Calculated properties

[DFT (PBEsol)] YAu8Al4 (P-1), neutral Al vacancy, 26-atom cell, from the pure elements: defect formation enthalpy ΔH_f = 1.33 eV
[DFT-LDA] chalcopyrite ZnSiSb2 (110) surface, 12.8 Å film (remark: doubtful: it includes the strain energy of another functional's geometry): E_surf = 0.73 J/m^2
[DFT (PBEsol)] AlNaSe2 (001) surface (No. 12), 16.9 Å film: conduction band minimum below the vacuum level = 3.65 eV
[RS-DDH] BaGeP2 (I-42d): calculated widest gap in the density of states around E_F = 1.095 eV, calculated energy of the lowest unoccupied state relative to the highest occupied state = 1.095 eV